Calculated properties

Calculations on a P vacancy near the interface of HfO2 on In-terminated InP(001) (2.0 Å into the InP from interface 2, the lower cation-terminated (001) face of InP against HfO2, at a site bonded to 4 In) with r2SCAN (remark: one site in one model; a metastable level in HSE06; the same calculation in HSE06 missed its lab check) yield an ε(+3/+2) − E_VBM, InP of 0.28 eV.

Calculations on tetragonal (P42/nmc) HfO2 with La on 12.5% of the cation sites and compensating vacancies on 3.12% of the O sites, with the dopants filling adjacent cation planes in turn, normal to the polar phase's c axis (stress-free, Hf28La4O62 cell) with r2SCAN+rVV10 (remark: the tetragonal cell is distorted, and is tetragonal only on average; the cell is held, and may deform if free; the atoms moved further after the cell was relaxed, which leaves some stress) yield an average dynamical charge of La, Born (transverse) of 4.27 e, an average dynamical charge of Hf, Born (transverse) of 5.22 e and an average dynamical charge of O, Born (transverse) of -2.63 e.

With HISS, we obtain for an O vacancy with added 2 F near the interface of SiO2 on 4H-SiC(11-20) (z = 0.6 Å into amorphous SiO2, with z = 0 at interface 1) (remark: one site in one model; not checked against measurements) an EB (positive = exothermic binding) from 2 atomic F, same charge 0 on both sides of the reaction of 9.24 eV, a binding energy (positive if bound) relative to 2 free F atoms (Fermi level at the VBM of 4H-SiC) of 8.58 eV, a binding energy (positive if bound) relative to 2 free F atoms (Fermi level at mid-gap of 4H-SiC) of 9.24 eV and a binding energy (positive if bound) relative to 2 free F atoms (Fermi level at the CBM of 4H-SiC) of 9.24 eV.

Calculations on the reaction C2H4* → 2 CH2* on Al/Cu-terminated η2-CuAl(001) (axes b < c < a) with rev-vdW-DF2 (remark: a much lower path may exist) yield a length of the breaking C-C bond at the TS of 2.14 Å, an absolute value of the transition-state imaginary frequency, frozen slab of 367 1/cm, a net adsorbate charge at the transition state from Bader analysis of -1.34 e and a zero-point energy contribution to the forward activation barrier of -0.07 eV.

With PBEsol, we obtain for vacancy-mediated yttrium diffusion on the aluminum sublattice in θ-Al2O3 (C2/m) (path: the lowest for long-range travel along one line, charge -3) (remark: a rival form or path lies close; not checked against measurements) an activation volume for migration (positive when the barrier increases with pressure) of 2.0 Å^3, a biaxial strain sensitivity of the activation energy for migration, (001) plane, tension positive of -34 meV/% and a dE_m/dε (uniaxial stress ∥ [100], tensile ε > 0) of 231 meV/%.

Calculations on the complex formed by tungsten substituting for hafnium and yttrium substituting for zirconium (W_Hf–Y_Zr) in HfZrO4 (Pc) (ordered alloy, lowest-energy configuration for each charge state) with r2SCAN (remark: the supercell may bias an open shell's anisotropy; not checked against measurements) yield a biaxial strain coefficient of the formation energy, (001) plane, tensile strain positive, charge state q = 0 of -38 meV/% and a ∂E_form/∂ε for [100] uniaxial loading with free lateral relaxation, tensile strain positive, charge 0 of -3 meV/%.

Calculations on an In atom (bonded to 4 O; to 5 O without the defect; 2.30 Å from the defect) at an O vacancy (charge +2; the missing O was bonded to 2 In and 1 Zn; nearest metals In at 2.2 Å, In at 2.3 Å, Zn at 2.5 Å, Zn at 2.9 Å and Ga at 3.5 Å) in amorphous In-Ga-Zn oxide (In:Ga:Zn = 2:1:2) with r2SCAN (remark: such values missed their lab check, which had only other elements; a learned potential made the glass) yield a ¹¹⁵In quadrupole coupling C_Q (eQV_zz/h) of 250 MHz and an electric-field-gradient (EFG) asymmetry η of 0.66.

With rev-vdW-DF2 on r2SCAN+rVV10 geometries, we obtain for one NH3 molecule in GeO2 (amorphous) (at one cell's bottleneck, in a ring of 7 Ge and 7 O atoms, centred 1.79 Å from the nearest atom of the undisturbed glass, closest contact H to O 1.69 Å) (remark: not checked against measurements; a learned potential made the glass; a lower path may be missing) a permeation activation energy EP (maximum along the most favorable pathway through the glass, measured from the free gas) of 0.35 eV and an Ea for diffusion (highest transition state on the easiest route through the glass vs. the most stable site) of 1.49 eV.

With r2SCAN+rVV10//rev-vdW-DF2, we obtain for adsorbed Rh(CH2CHCH2)3 on Rh(111) with preadsorbed H at 5.1 atoms/nm² (slab area 1.57 × 10⁻¹⁴ cm² per cell) (remark: the same calculation in rev-vdW-DF2 missed its lab check on clean surfaces; it may split as it lands; the slab's lower magnetic state isn't used) an adsorption energy relative to that on the clean surface (positive = destabilized) of 0.06 eV.

With r2SCAN ΔSCF on r2SCAN+rVV10 geometries, we obtain for a C atom (in C2H6N; bonded to 3 H and N; one of 2 alike) of reacted ZrCp(NMe2)3 (split into C9H17FN2Zr (with F from the slab, on F) and C2H6N (on Si)) on Si(100)-(2×1), with one F on each dimer atom (coverage 0.85 per nm²) (remark: not checked against measurements; other products may be lower) a C 1s binding energy shift with respect to C bound to 3 H and one N in gas-phase CpZr(NMe2)3 of 0.21 eV, an initial-state part of the C 1s shift (relative to C bonded to 3 H and N in gaseous ZrCp(NMe2)3) of 1.52 eV and a final-state C 1s core-level shift contribution relative to the C bonded to 3 H and N in free ZrCp(NMe2)3 molecules of -1.31 eV.

With r2SCAN, we obtain for a Zn atom (bonded to 4 O; 3.56 Å from the defect) at an O vacancy (charge 0; the missing O was bonded to 3 In and 2 Zn; nearest metals Zn at 1.6 Å, In at 1.9 Å, In at 2.4 Å, Zn at 2.4 Å and In at 2.7 Å) in amorphous ternary oxide containing indium and zinc in a mole ratio of 1 to 2 (remark: not checked against measurements; a learned potential made the glass; includes a lasting rearrangement of the glass; with the core hole its sign may differ) an initial-state contribution to the Zn 1s binding energy shift from the average over Zn atoms in the defect-free film of 0.06 eV and an initial-state contribution to the Zn 1s binding energy shift, referenced to the same atom with no defect present of 0.00 eV.

With G0W0@ωB97X-D3(BJ)//ωB97X-D3(BJ), we obtain for gaseous V(tBu)Cl3 (name: (tert-butyl)trichlorovanadium) (remark: not checked against measurements) an EB of occupied level 19 (numbered from the HOMO, degenerate levels grouped) of 16.4 eV, an EB of occupied level 20 (numbered from the HOMO, degenerate levels grouped) of 19.0 eV, an EB of occupied level 21 (numbered from the HOMO, degenerate levels grouped) of 23.3 eV, an EB of occupied level 22 (numbered from the HOMO, degenerate levels grouped) of 24.3 eV and an EB of occupied level 23 (numbered from the HOMO, degenerate levels grouped) of 26.3 eV.

With PBEsol ΔSCF on r2SCAN+rVV10 geometries, we obtain for a C atom (in C4H13N2OSn; bonded to 3 H and N; C-N 1.46 Å; one of 2 alike) of the adsorbed product of the step O-Sn(NMe2)3* + H2O → O-Sn(NMe2)2(OH)* + HNMe2 (earlier: Sn(NMe2)4 binds at O-H and loses NMe2 as HNMe2) on amorphous InGaZnO4 with 6.9 OH groups/nm² (surface concentration Γ = 0.86 nm⁻²) (remark: its lab check passed, but had no case like this; one small patch, and a learned potential made the glass; the surface is metastable, as it has a lower form; the product may have lower forms) an EB(C 1s) (adsorbate-free surface E_vac = 0, calibrated to one experimental line) of 289.67 eV.

With r2SCAN+rVV10, we obtain for a single Ni atom adsorbed on a free-standing 2H-MoS2 monolayer at +4% biaxial strain (remark: not checked against measurements) a binding energy of the free neutral atom to the sheet (positive if bound) of 3.44 eV.

Calculations on a Zn atom (neighbours O at 1.97, 1.99 and 2.05 Å; H at 1.64 Å; nearest metal Zn at 2.83 Å; 1.64 Å from the defect) at interstitial H (charge -1; as H on metal; nearest metals Zn at 1.6 Å, In at 2.0 Å, In at 3.3 Å, In at 3.3 Å and Zn at 3.4 Å) in amorphous In-Ga-Zn-O (In:Ga:Zn = 5:1:6) with LAK ΔSCF on r2SCAN geometries (remark: not checked against measurements; a learned potential made the glass; usually not the lowest form at this charge; without the cell's charged background, about 0.2 eV higher per unit of positive charge) yield an EB(Zn 2p) − ⟨EB(Zn 2p, defect-free film)⟩ of -0.32 eV.

With r2SCAN+rVV10 with PBEsol's Born charges and ε∞, we obtain for Zn/Nb-substituted CaTiO3 in the perovskite structure (1 Ti-site Zn and 2 Ti-site Nb per 8 f.u.) (most stable configuration found, fully relaxed, P1 symmetry, pseudocubic a ≤ b ≤ c, clamped single-domain values at 0 K) (remark: this method missed its lab check; the cell is polar, so this may be a frozen ferroelectric's response; r2SCAN+rVV10 overestimates undoped CaTiO3's permittivity) a smallest eigenvalue of the static dielectric tensor of 112, an intermediate principal static dielectric constant of 162 and an ε_static (largest eigenvalue) of 238.

With PBEsol ΔSCF on r2SCAN+rVV10 geometries, we obtain for a Mo atom (in F5Mo; bonded to 5 F, and to O of the surface) of reacted MoF6 (split into F5Mo (on O) and F (on Hf)) on aminated monoclinic HfO2(001) with 3.8 × 10¹⁴ cm⁻² bridging NH2 and 3.8 × 10¹⁴ cm⁻² bridging OH (surface concentration Γ = 0.95 nm⁻²) (remark: its lab check passed, but had no case like this; the surface is metastable, as it has a lower form; its calibration, in a metal, may not carry over; other products may be lower; less sure, as electrons probably drifted into a level that the hole pulls down; functionals disagree widely; less sure for a transition metal in a compound) an EB(Mo 3d5/2) (adsorbate-free surface E_vac = 0, calibrated to one experimental line) of 237.85 eV.

Calculations on a surface Ir atom (bonded to 9 Ir, and to C and Co of the adsorbate; 0.1 Å above the adsorbate-free surface's top heavy atom) beside intact adsorbed CoCp2 on bare Ir(111) slab (surface concentration Γ = 0.98 nm⁻²) with r2SCAN+rVV10 (remark: partly dissociated, with a bond stretched by over 18%; may be in another magnetic state) yield a shortest Ir–Ir bond of 2.70 Å, an upper end of the Ir–Ir bond-length range of 2.75 Å, a bond length between surface Ir and adsorbate C of 2.48 Å and a bond length between surface Ir and adsorbate Co of 2.89 Å.

Calculations on the complex formed by magnesium substituting for silicon and a silicon antisite on the nitrogen site (Mg_Si–Si_N) in beta-Si3N4 (at the N site with 3 Si neighbors (average distance 1.74 Å), spin moment 1 μB in the +2 charge state and 0 μB in the +1 charge state, with the +1 charge state in a metastable structure) with DD-r2SCAN (remark: it has rearranged away from the named sites; a lower electronic state was found; other motions may carry the capture; such barriers missed their lab check, and real ones can be far lower) yield a ΔEb for e⁻ capture (Marcus), initial charge state +2 of 1.22 eV.

With HSE06, we obtain for Ca and Nb co-doped wurtzite GaN (8.33% and 4.17% of cation sites, respectively) (stress-free, Ga42Ca4Nb2N48 SQS supercell, one configuration) (remark: this method missed its lab check) a calculated bandgap energy (counting any defect levels) of 2.84 eV.

With ωB97M-V//r2SCAN+rVV10, we obtain for the reaction La(C2H5)2* + Cl* → La vacancy + LaCl(C2H5)2(g) at a top La atom (originally bonded to 8 Cl) on LaCl3(10-10) slab (periodic surface cell, 1.96 nm² in area) (remark: not checked against measurements) a desorption energy of the volatile etch product of 4.98 eV.

Calculations on HF2⁻-mediated In–O bond scission in the In2O3 model cluster InCl2(H2O)-OIn(OH)2(H2O) in water (3 added explicit waters, c(etchant) = 1 mol/L, via initial addition of the new group to the metal) with ωB97M-V/C-PCM//B3LYP-D4 (remark: this method missed its lab check; the change with temperature is unreliable; the metal has fewer neighbors than in many solids, so may react far more easily than its film; the metal may hold too few waters; ωB97M-V's barriers on metals are below measured ones; forms with a further bridge, which can be much lower, were left out) yield a log10 k (Eyring, per bond, k in s⁻¹, 80 °C, 1 M etchant) of 5.8.

With DD-PBE0 on HSE06 geometries, we obtain for Al on Zr's site next to Ta on Zr's site in monoclinic ZrO2 (P21/c) (charge -1, spin 1/2, about C1 symmetry) a total aluminum spin population of 0.00 electrons, a total oxygen spin population of 0.25 electrons, a total tantalum spin population of 0.58 electrons and a total zirconium spin population of 0.16 electrons.

With PBE0-D3(BJ)//ωB97X-D3(BJ), we obtain for the gas-phase dissociative ionization e⁻ + MnCp(CO)(CNMe) → MnCp(CO) + CNMe⁺ + 2 e⁻ (CNMe: methyl isocyanide) (remark: not checked against measurements; a ground state's spin is unsure) a thermodynamic threshold energy at 0 K of 12.33 eV.

Calculations on the gas-phase reaction Pd(PF3)3 → Pd(PF3)2 + PF3 with a collision-limit estimate on CCSD(T)//PBE0-D3(BJ) (remark: not checked against measurements) yield a common logarithm of an upper bound on the high-pressure-limit rate constant in s⁻¹ at 200 °C of 8.2, a common logarithm of an upper bound on the high-pressure-limit rate constant in s⁻¹ at 300 °C of 10.1 and a common logarithm of an upper bound on the high-pressure-limit rate constant in s⁻¹ at 400 °C of 11.4.

Calculations on a C atom (in C4H10AlO; bonded to 3 H and C) of reacted AlMe2(OiPr) (split into C4H10AlO (on Cu and O) and CH3 (on O)) on bare Cu2O(111) (coverage 0.81 per nm²) with HSE06 ΔSCF on r2SCAN+rVV10 geometries (remark: not checked against measurements; another termination may be more stable; the surface is metastable, as it has a lower form; includes a rearrangement of the slab; other products may be lower) yield a C 1s core-level shift (CLS) referenced to the C atom with 3 H and one C as neighbors in an isolated AlMe2(OiPr) molecule of -0.11 eV.

Calculations on the reaction Sn-O-H* + Ti(OMe)4 → Sn-O-Ti(OMe)3* + MeOH (next cycle's ligand exchange; following O-H* + SnCl4 → O-SnCl3* + HCl and then O-SnCl3* + H2O → O-SnCl2(OH)* + HCl and then O-SnCl2(OH)* + H2O → O-SnCl(OH)2* + HCl and then O-SnCl(OH)2* + H2O → O-Sn(OH)3* + HCl; the grafted Sn is bonded to one O and one OH of the surface) on (101) surface of α-cristobalite SiO2 with 4.9 Q³ silanols per nm² (simulation box cross-sectional area: 1.63 nm2) with RPBE//r2SCAN+rVV10 (remark: not checked against measurements; the starting surface has a lower form) yield an initial-state adsorption energy ΔE_ads (negative if energetically favourable) of -0.38 eV and a reaction energy ΔE at the best site sampled, with reactants and products at infinite separation of 0.14 eV.

With LAK on r2SCAN geometries, we obtain for MgZnO2 (space group 26, Pmc2₁) with an Hf concentration of 6.6×10²⁰ cm⁻³ on Mg sites (3.12% of them) (ordered alloy phase, periodic dopants in the neutral charge state, undoped r2SCAN lattice vectors, spin-orbit effects omitted) (remark: not checked against measurements) a mean energy of the Hf d level in the conduction band relative to the VBM of 5.75 eV, a lower edge of the Hf d level in the conduction band relative to the VBM of 5.45 eV, an upper edge of the hafnium d resonance in the conduction band with respect to the valence-band maximum of 6.60 eV, a fractional occupancy f of the Hf d resonance in the conduction band of 0.0 % and a weight on the Hf site of the Hf d level in the CB of 54 %.

With a collision-limit estimate on CCSD(T)//PBE0-D3(BJ), we obtain for the gas-phase reaction InMe2(OAc) → InMe2 + OAc (remark: not checked against measurements; the program warned about an electronic state) a common logarithm of an upper bound on the high-pressure-limit rate constant in s⁻¹ at 200 °C of -30.8, a common logarithm of an upper bound on the high-pressure-limit rate constant in s⁻¹ at 300 °C of -22.0 and a common logarithm of an upper bound on the high-pressure-limit rate constant in s⁻¹ at 400 °C of -15.9.

Calculations on near-interface P_In in the pseudomorphic In0.5Ga0.5As/InP(001) heterostructure (6.8 Å deep in InP, measured from interface 1, 4-fold coordinated by P) with TASK (remark: one site in one model; the same calculation in HSE06 missed its lab check) yield a disproportionation energy U_eff for 2 D^q → D^(q+1) + D^(q−1), q = +1 of 0.13 eV and a disproportionation energy U_eff for 2 D^q → D^(q+1) + D^(q−1), q = 0 of 0.61 eV.

Calculations on the complex formed by indium substituting for zinc and lithium substituting for zinc (In_Zn–Li_Zn) in zinc-blende ZnSe (charge 0, Cs symmetry, local vibrational mode: the highest of 3) with r2SCAN yield a mode kinetic energy fraction on the defect Li of 0.94, a squared amplitude of the normalized mass-weighted eigenvector on a Se atom 2.45 Å from the defect Li of 0.03 and an angular deviation from ⟨111⟩ of the motion of the lithium atom in the defect of 25 degrees.

Calculations on the removal of one surface atom as SnF4(g) on initially bare rutile-phase SnO2(110) with O replaced by F (2 F per O) at an areal density of 2.3 O nm⁻² (periodic surface cell, 1.29 nm² in area) with HSE06//r2SCAN+rVV10 (remark: not checked against measurements; an upper bound; sensitive to the slab's thickness) yield an E_rem, lowest value among the sites found, any ligands sourced from the surface of 5.67 eV.